Calculated properties

InAl (P21/m) / r2SCAN / volume-normalised absorption cross-section of a small spherical particle in water over 400–700 nm 2.3 μm²/μm³ / volume-normalised absorption cross-section of a small spherical particle in water over 700–1350 nm 0.85 μm²/μm³
Ti3Co4As4 (No. 6) / r2SCAN / elastic modulus c44 82.7 GPa / elastic modulus c55 62.6 GPa / elastic modulus c66 72.4 GPa / elastic modulus c15 -3.1 GPa / elastic modulus c25 -3.7 GPa / elastic modulus c35 -14.0 GPa